Computed values

* trigonal La2RhPd3In2 [P3m1, #156]: r2SCAN La 5d orbital occupancy per atom 2.1, lanthanum 5d band centre (filled states only, Fermi level at zero) -2.36 eV, La 4f orbital occupancy per atom 0.2, lanthanum 4f band centre (filled states only, Fermi level at zero) -2.13 eV, Rh 4d orbital occupancy per atom 8.4, rhodium 4d band centre (filled states only, Fermi level at zero) -1.99 eV
* Hf2ZrSnN [Cmcm]: r2SCAN (remark: metallic, and in good metals electrons carry most of the heat) bulk modulus divided by modulus of rigidity 2.44, vl 4.69 km/s, speed of sound (transverse waves) 2.41 km/s, average sound velocity 2.70 km/s, Debye temperature TD 308 K, minimum lattice thermal conductivity 0.78 W/(m K)
* V3O2Te4 [C2/m]: r2SCAN+rVV10 Fermi-level DOS projected onto V 3d orbitals (per eV per V atom) 1.00, Fermi-level DOS projected onto O 2p orbitals (per eV per O atom) 0.14, Fermi-level DOS projected onto Te 5s orbitals (per eV per Te atom) 0.009, Fermi-level DOS projected onto Te 5p orbitals (per eV per Te atom) 0.23
* monoclinic CuCrV4O12 [C2, #5]: r2SCAN+U bulk modulus divided by modulus of rigidity 2.19, vl 5.75 km/s, speed of sound (transverse waves) 3.06 km/s, average sound velocity 3.42 km/s, Debye temperature TD 432 K, minimum lattice thermal conductivity 1.2 W/(m K)
* tetragonal TiNi7Sb2As2 [I4/mmm, #139]: r2SCAN interband contribution to ε2 at 3 eV 16, interband contribution to ε2 at 5 eV 7.6
* scheelite-type NH4ReO4: r2SCAN+rVV10 electron effective mass in the ab plane 2.5 m0, me* along c 8.9 m0
* monoclinic Ni2PtTe6 [C2/m, #12]: r2SCAN+rVV10 reflectivity at 450 nm 60 %, reflectivity at 550 nm 66 %, reflectivity at 633 nm 67 %, reflectivity at 650 nm 66 %
* orthorhombic Y2CoB10 [Pbam, #55]: r2SCAN shear elastic modulus 128 GPa, E 316 GPa, Poisson's ratio 0.23, crystal density 4.53 g/cc, inverse volume compressibility 194 GPa, universal elastic anisotropy index 1.2
* Sc5Ir6Al [Immm]: r2SCAN volume 16.0 Å^3/atom
* monoclinic C15H18O2S [P2_1, #4]: r2SCAN+rVV10 S 3p orbital occupancy per atom 3.9, mean energy of the filled sulfur 3p states measured from the valence band edge -3.21 eV
* monoclinic La8CoAu2 [C2/m, #12]: r2SCAN enthalpy of formation -0.32 eV atom⁻¹
* cubic LuNi4Au [F-43m, #216]: r2SCAN with spin–orbit coupling orbital moment of Lu for a-axis magnetisation -0.003 Bohr magnetons, orbital moment of Ni for a-axis magnetisation 0.031 Bohr magnetons
* BaCa2Ag3 [P4/mmm]: r2SCAN ρλ along the worst axis 15.3 ×10⁻¹⁶ Ω m²
* cubic Cr6AlSi [Pm-3, #200]: r2SCAN volume-normalized absorption cross section of a small nanosphere in water (400–700 nm) 9.1 μm²/μm³, volume-normalized absorption cross section of a small nanosphere in water (700–1350 nm) 3.4 μm²/μm³
* SrNiCuGe [R3m]: r2SCAN ħω_p 4.84 eV, square root of the mean-square Fermi velocity 6.23 ×10⁵ m/s, bulk resistivity × electron mean free path 14.6 ×10⁻¹⁶ Ω m², ħω_p,min 1.32 eV, max. plasma freq. 5.86 eV, ρλ product along the best axis 10.1 ×10⁻¹⁶ Ω m²
* orthorhombic BrCl (bromine monochloride) [Cmcm, #63]: r2SCAN+rVV10 electron effective mass m* 1.80 m0
* C8H16N4O5 [P21]: r2SCAN+rVV10 shifted to the HSE06 gap threshold energy for direct absorption of 1 per micrometer 5.73 eV, theoretical absorption onset energy minus bandgap 0.05 eV, threshold energy for direct absorption of 10 per micrometer 5.87 eV, absorption coefficient at 589 nm from direct transitions 0.00 per μm, ideal PCE at 0.5 μm absorber thickness (direct transitions only) 0.0 %
* rhombohedral BaCa3Br8 [R-3m, #166]: r2SCAN+rVV10 mean net atomic charge of Ba from Bader analysis 1.55 e, mean net atomic charge of Ca from Bader analysis 1.58 e, mean net atomic charge of Br from Bader analysis -0.78 e
* monoclinic Sm3Si2O6Cl5 [C2/m, #12]: r2SCAN (remark: 4f levels left out) energy above the hull (EAH) 12 meV per atom, crystal density 3.97 g/cc
* monoclinic KAg(NO3)2 (potassium silver nitrate) [P2_1/c, #14]: r2SCAN with spin–orbit coupling magnitude of the valence-band spin splitting 0.00 meV, VB spin-splitting coefficient α 0.00 eV Å, conduction band spin-splitting energy 0.00 meV, linear spin-splitting coefficient of the conduction band 0.00 eV Å
* triclinic Ca2MgAl2Si3O12 [P-1, #2]: HSE06 theoretical minimum direct energy gap 6.92 eV, theoretical band gap including spin-orbit coupling 6.91 eV
* tetragonal La2MnCuN [P4/mmm, #123]: r2SCAN distance between the nearest manganese and nitrogen atoms 1.89 Å, distance between the nearest lanthanum and nitrogen atoms 2.62 Å, distance between the nearest lanthanum and copper atoms 3.23 Å
* Y3Ag3SnSe8 [R-3m]: r2SCAN+rVV10 interband threshold energy Eib 0.89 eV, opaque-surface solar absorptance α_sol 73 %, visible light transmittance of a 10 nm film 67 %, bandwidth of hyperbolic dispersion 0.00 eV, average interband ε₂ between 800 and 2500 nm 0.89
* orthorhombic BiPd3O6 [Cmmm, #65]: r2SCAN Fermi-level DOS projected onto Bi 6s orbitals (per eV per Bi atom) 0.032, Fermi-level DOS projected onto Bi 6p orbitals (per eV per Bi atom) 0.085, Fermi-level DOS projected onto Pd 4d orbitals (per eV per Pd atom) 0.39, Fermi-level DOS projected onto O 2p orbitals (per eV per O atom) 0.15
* MgTa2Ir2 [P4/mbm]: r2SCAN average Bader volume of Mg 6.6 Å3, average Bader volume of Ta 15.2 Å3, average Bader volume of Ir 24.3 Å3
* orthorhombic PtF4 (platinum tetrafluoride) [Fdd2, #43]: r2SCAN electron effective mass m* 6.20 m0
* SrCaAu2Ga2 [P-3m1]: r2SCAN volume 23.2 Å^3/atom
* orthorhombic ZnMnO3 [Pnma, #62]: r2SCAN+U theoretical minimum direct energy gap 1.23 eV
* monoclinic YZn11Si [C2/m, #12]: r2SCAN bandwidth of hyperbolic dispersion 0.00 eV, average interband ε₂ between 800 and 2500 nm 53
* triclinic CsTiSe3 [P-1, #2]: r2SCAN+rVV10 mean net atomic charge of Cs from Bader analysis 0.80 e, mean net atomic charge of Ti from Bader analysis 1.70 e, mean net atomic charge of Se from Bader analysis -0.83 e
* Hf3CoRh2 [P4/mmm]: r2SCAN shear elastic modulus 57.1 GPa, E 155 GPa, Poisson's ratio 0.35, crystal density 13.2 g/cc, inverse volume compressibility 176 GPa, universal elastic anisotropy index 0.55
* rhombohedral SrSiH6 [R-3m, #166]: r2SCAN with spin–orbit coupling magnitude of the valence-band spin splitting 0.00 meV, VB spin-splitting coefficient α 0.00 eV Å, conduction band spin-splitting energy 0.00 meV, linear spin-splitting coefficient of the conduction band 0.00 eV Å